DFT results

SnSSe-on-ZrS$_{2}$ bilayer with the SnSSe layer ordered Se-Sn-S upward, in the intermediate stacking midway between AbC AcB and AbC BaC, bottom-up stacking notation, uppercase anions, strained into a commensurate 1×1 cell by rev-vdW-DF2 (remark: not checked against measurements; sensitive to the choice of valence shells) => energy relative to AbC AcB stacking 20.83 meV per unit cell, interlayer spacing between the facing atomic planes 3.122 Å
a bilayer of SnSSe (Se-Sn-S from the bottom) on HfSe2 with its upper layer shifted 1/6 of the cell's long diagonal from AbC CbA stacking, sites lettered from the bottom, anions in capitals, strained to a common lattice, AbC AcB is at 1/3 by r2SCAN+rVV10 (remark: not checked against measurements) => energy relative to AbC AcB stacking 47.89 meV per unit cell, interlayer spacing between the facing atomic planes 3.520 Å, electrostatic potential step (vacuum above minus below) -252.3 mV
PtSSe/ZrS$_{2}$ stack with the upper layer slid 1/6 of the long diagonal away from AbC CbA stacking, PtSSe uppermost in S-Pt-Se order from the bottom, sites lettered from the bottom, anions upper-case, strained to a shared lattice, AbC AcB at 1/3 by r2SCAN+rVV10 (remark: not checked against measurements) => energy relative to AbC AcB stacking 51.42 meV per unit cell, interlayer spacing between the facing atomic planes 3.325 Å, electrostatic potential step (vacuum above minus below) 796.0 mV
bilayer of ZrSSe (Se-Zr-S from the bottom) on ZrSSe (S-Zr-Se from the bottom) midway between AbC AcB and AbC BaC stacking, stacking order: bottom → top, anions: uppercase by DFT (LDA) (remark: not checked against measurements) => energy relative to AbC AcB stacking 14.14 meV per unit cell, interlayer spacing between the facing atomic planes 3.014 Å